Calculated properties

With DFT-r2SCAN, we obtain for AgAlSiSe4 (I-4) (+2% uniaxial strain along [001], other dimensions held) an E_strain of 1.624 meV/atom and a uniaxial stress σ (positive in tension) of 1.048 GPa.
With PET-MAD-S 1.6 (machine-learned potential), we obtain for Y₂CF₂ (P3̄m1) an average lattice thermal conductivity at 300 K of 7.033 W/(m K), a κL perpendicular to c at 300 K of 8.191 W/(m K), a lattice thermal conductivity κL along c at 300 K of 4.716 W/(m K) and a Tr(κL)/3 at 300 K with zero isotopic mass variance of 7.036 W/(m K).
Calculations on InGaAl3N5 (R3m) with PET-MAD-S 1.6 (machine-learned potential) yield an isotropic shear modulus μ (Hill approximation) of 101.5 GPa, a Hill Young's modulus EH of 256.8 GPa, an elastic stiffness coefficient c11 of 343.3 GPa, an elastic stiffness coefficient c12 of 106.8 GPa, an elastic stiffness coefficient c13 of 81.63 GPa and an elastic stiffness coefficient c33 of 414.7 GPa.
With r2SCAN+D3(BJ), we obtain for Sn2Pt2S6TeSe (Cm) a cell volume per atom of 22.5 A^3/atom.
Calculations on PdSrO₃ (C2/m) with DFT (LDA) yield a cell volume per atom of 12.8 A^3/atom.
Calculations on Ba3Lu4O9 (R3) (-2.4% biaxial strain in the (10-10) plane) with DFT-PBEsol (remark: without LO-TO splitting) yield a highest optical phonon frequency at Γ of 700 cm⁻¹.
With DFT-HSE06, we obtain for In₈AgCuAu₂ (I4/mmm) a calculated electronic band gap of 0.00 eV.
Calculations on ordered AgGa₁.₅Al₁.₅ (R32) with PET-OMAD-S (machine-learned potential) yield an elastic stiffness coefficient c44 of 16.16 GPa, a νH of 0.411, a polycrystalline longitudinal elastic wave velocity vl of 3.812 km s⁻¹, an isotropic aggregate VS of 1.484 km s⁻¹ and a Debye characteristic temperature from elastic data of 195.2 K.
Calculations on SnIrTe (P2₁/c) (keeping the IrSnSe lattice) with SOGGA11 (remark: doubtful: the gap is so narrow that the bands may be crossed or inverted) yield a calculated direct band gap of 0.774 eV.
With WC, we obtain for CdGeN₂ (cadmium germanium nitride) (I4̄2d) an E_form of -0.18 eV atom⁻¹.
With DFT-HSE06, we obtain for ordered Cd₀.₂₅Mg₀.₅Zn₀.₂₅Se₀.₂₅Te₀.₇₅ (Amm2) (remark: without LO-TO splitting) a highest optical phonon frequency at Γ of 277 cm⁻¹.
Calculations on RuNiSrGe₂ (I4̄m2) with DFT-HSE06 yield a DOS within ~0.2 eV of EF of 0.234 states/eV per atom, an isotropic shear modulus μ (Hill approximation) of 59.92 GPa, a Hill Young's modulus EH of 145.2 GPa, an elastic stiffness coefficient c11 of 192.9 GPa, an elastic stiffness coefficient c12 of 62.69 GPa and an elastic stiffness coefficient c13 of 53.54 GPa.